DFT results

Crystal & Space group & System & Functional & Remark & Result \\
\hline
w-CoO(0001) with a bridging OH density of 5.7 × 10¹⁴ cm⁻² (Co native oxide model) & - & reaction pyridine → C5H4N* + H* (by C-H scission), surface cell area 1.40 nm², p = 10 Pa & transition-state theory on rev-vdW-DF2//r2SCAN+rVV10 & this method missed its lab check on sticking probabilities; a lower path may exist; other bonds change too; this method nearly closes the oxide's gap & log10 of the reverse rate constant in s⁻¹ (250 °C) 7.5 \\
amorphous InGaZnO₄ & - & O atom (bonded to 4 In; 3.55 Å from the defect) at an O vacancy (charge 0; the missing O was bonded to 2 In and 2 Zn; nearest metals In at 1.7 Å, Zn at 1.8 Å, In at 2.4 Å, Ga at 3.0 Å and Zn at 3.5 Å) & LAK on r2SCAN geometries & such values missed their lab check; a learned potential made the glass; includes a lasting rearrangement of the glass & quadrupole coupling C_Q of ¹⁷O -2.31 MHz \\
CoSn-type RhPb & - & - & HSE & not checked against measurements; the lattice has imaginary phonons at 295 K in one or more functionals & Fermi surface area summed over both spins 19.0 Å⁻²; mean Fermi velocity 10.3 ×10⁵ m/s; density of states at the Fermi level 0.259 states/(eV atom) \\
t-phase Hf₀.₅Zr₀.₅O₂ (P42/nmc) with 6.25% Y (cation-site basis) and 1.56% compensating O vacancies (O-site basis) & - & epitaxially strained to the (111) plane of the polar phase at +1% biaxial strain, in its own lowest-energy orientation, single Hf₁₅Zr₁₅Y₂O₆₃ SQS & r2SCAN+rVV10 & the tetragonal cell is distorted, and is tetragonal only on average & mean Bader charge of Y 2.26 e; mean Bader charge of Hf 2.73 e; mean Bader charge of Zr 2.69 e; mean Bader charge of O -1.36 e \\
SrPd₅ & P6/mmm & structure optimized with r2SCAN & r²SCAN & - & ballistic conductance per area (across the (0001) plane) 0.836 ×10¹⁵ S/m²; ballistic conductance per area (across the (10-10) plane) 0.581 ×10¹⁵ S/m²; ballistic conductance per area (across the (11-20) plane) 0.590 ×10¹⁵ S/m²; ballistic conductance per area (across the (10-11) plane) 0.807 ×10¹⁵ S/m² \\
elementary step CO₂* + * → CO* + O* on Rh(211) & - & - & RPBE//rev-vdW-DF2 & the reactant is unbound in this method, so this means little & activation barrier from the adsorbed reactant 0.57 eV \\
single Co adatom on one pseudomorphic layer of Al grown on Ru(0001) & - & - & transition-state theory on RPBE with r2SCAN+rVV10's prefactor & not checked against measurements; functionals disagree on its spin; the added element's arrangement is assumed & rate per path of hopping in the easiest direction (25 °C) 2e+09 s⁻¹; rate per path of hopping in the easiest direction (100 °C) 9.2e+09 s⁻¹; rate per path of hopping in the easiest direction (250 °C) 5.3e+10 s⁻¹; rate per path of hopping in the easiest direction (400 °C) 1.4e+11 s⁻¹ \\
ZrO₂ (Pca2₁) doped with Ce at 12.5% of the cation sublattice & - & (001) layer strained biaxially by +2%, random alloy modelled by a single Zr₂₈Ce₄O₆₄ SQS, no domain walls, long axis as 1 and polarization direction as 3, fluorite taken as the nonpolar reference & r2SCAN+rVV10 & not checked against measurements & piezoelectric constant d33,f of a clamped film (along its normal) -7.65 pm/V \\